amorphous InGaZnO4 of low density (4.75 g/cm³), O atom (bonded to 2 In and 1 Zn at 1.97 to 2.20 Å), defect-free, quenched sample 1
functional: LAK on r2SCAN geometries
remark: such values missed their lab check; a learned potential made the glass
quadrupole coupling C_Q of ¹⁷O: 5.49 MHz